DFT-r2SCAN run on Ba2RuHgN in P4/mmm finished: electronic density of states near the Fermi level (within about 0.2 eV) = 0.508 states/eV per atom, isotropic shear modulus μ (Hill approximation) = 29.53 GPa, aggregate Young's modulus Y (VRH) = 76.35 GPa, elastic modulus C11 = 97.48 GPa, elastic modulus C12 = 17.36 GPa, elastic modulus C13 = 30.61 GPa
DD-r2SCANH run on C2H7N3S2 in P-1, triclinic, at 3 GPa (remark: doubtful: the cell may not be fully relaxed) finished: theoretical minimum direct band gap = 3.053 eV
evGW0@r2SCAN run on K2NiF4-type Rb2ZnF4 in I4/mmm, tetragonal finished: theoretical minimum direct band gap = 9.810 eV
DFT-r2SCAN run on Pd2AgAuZn in Cmcm, orthorhombic finished: atomic volume = 15 A^3/atom
DFT-PBEsol run on LiTaS3 in Pnma, orthorhombic, (010) in-plane biaxial strain of +3% finished: atomic volume = 18 A^3/atom
PET-OMat-S (machine-learned potential) run on WTa3Co7Cu in P3m1, trigonal finished: bulk modulus B = 219 GPa
DFT-PBEsol run on scheelite SrWO4, uniaxial strain ∥ [110]: +1.5% finished: E_strained − E_unstrained = 0.853 meV atom⁻¹, σ (uniaxial, tension positive) = 1.325 GPa
mTASK run on NbI5 in P-1, triclinic, at 6 GPa finished: theoretical band gap Eg = 0.7 eV; vs expt.: NbI5 (phase not stated) at ambient pressure: band gap = 1.0 eV